DFT results

Formula; Case; Theory; Remark; Thermodynamic threshold (T = 0 K) [eV]
gas-phase dissociative ionization e⁻ + CHF2CH2 → CH2=CF2 + H⁺ + 2 e⁻; parent molecule: 2,2-difluoroethyl radical; PBE0-D3(BJ)//ωB97X-D3(BJ); not checked against measurements; 15.18
gas-phase ion-pair formation e⁻ + CuCl(NCMe) → Cu(NCMe)⁺ + Cl⁻ + e⁻; NCMe: acetonitrile; ωB97M-V//ωB97X-D3(BJ); not checked against measurements; 6.93
gas-phase dissociative electron attachment e⁻ + CH2FCH=CH2 → C2H3⁻ + CH2F; parent molecule: 3-fluoropropene; ωB97M-V//ωB97X-D3(BJ); not checked against measurements; 3.65
gas-phase electron-impact dissociative ionization e + Ru(PF3)4 → Ru(PF3)3⁺ + PF3 + 2e; -; r²SCAN-D4//ωB97X-D3(BJ); not checked against measurements; 9.31
dissociative electron attachment to gas-phase TeO2Br2 yielding TeO2Br⁻ + Br; -; r²SCAN-D4//ωB97X-D3(BJ); not checked against measurements; -2.55
the gas-phase dissociative ionization e⁻ + BCl(OH2) → B(OH2)⁺ + Cl + 2 e⁻; -; CCSD(T)//ωB97X-D3(BJ); not checked against measurements; 11.32
gas-phase ion-pair formation e⁻ + TaCl2(OMe) → TaCl2⁻ + OCH3⁺ (rearranged) + e⁻; -; PBE0-D3(BJ)//ωB97X-D3(BJ); "not checked against measurements; a ground state's spin is unsure"; 10.85
gas-phase dissociative electron attachment e⁻ + TiCl4(NCMe) → TiCl3(NCMe)⁻ + Cl; NCMe: acetonitrile; B2GP-PLYP-D3(BJ)//ωB97X-D3(BJ); not checked against measurements; 1.93